| crystal | symmetry | system | functional | remark | result |
|---|---|---|---|---|---|
| tetragonal Ti2CuGe | #123 | ε_biax = -1% in the (001) plane | HSEsol | without LO-TO splitting | highest optical phonon frequency at Γ 351 1/cm |
| trigonal Ga3Al2BAs6 | #156 | - | PET-OMAD-S (machine-learned potential) | - | compression modulus 72 GPa |
| hexagonal YHBrI | #186 | 2 GPa | HSE06+D3 | - | unit-cell parameter a 3.848 angstrom; c lattice constant 14.25 angstrom; ρ_calc 5.394 g/cm³; average nearest-neighbor distance 2.597 angstrom; shortest I–neighbor distance in the first coordination shell 3.046 angstrom; longest I–neighbour distance in the first coordination sphere 3.070 angstrom |
| RbTaF6 | Fm-3m | +2% uniaxial strain along [111] | GGA-PBEsol | - | computed direct gap Eg,dir 6.656 eV |
| hexagonal Na2AgAuTe2 | #187 | - | LDA | - | electronic density of states near the Fermi level (within about 0.2 eV) 0.031 states/eV per atom |
| orthorhombic CsAuPbTe2 | #67 | - | vdW-DF3-opt2 | - | formation energy from the elements -0.48 eV per atom |
| tetragonal Ag4IClBr2 | #82 | - | r²SCAN | - | computed direct gap Eg,dir 1.617 eV |
| CdBi2HfO6 | R3 | - | LDA | doubtful | hole conductivity effective mass (directional harmonic mean) 1.705 m_0 |
| orthorhombic TaNb3 | #63 | - | GGA-PBEsol | - | elastic Debye temperature θD 258.9 K |
| monoclinic TiGe3O8 | #10 | - | GGA-PBEsol | - | min. optical phonon freq. at Γ (imag. as negative) 95.16 1/cm; orientation-averaged phonon thermal conductivity at 300 K 20.74 W/m-K; mean κ_lat of the monoisotopic crystal at T = 300 K 21.26 W/m-K |
| tetragonal Sr2Au2CoO2S2 | #139 | - | r²SCAN | - | formation energy from the elements -1.39 eV per atom |
| hexagonal WMo3C4 | #187 | - | PET-OMAD-S (machine-learned potential) | - | formation energy from the elements -0.23 eV per atom |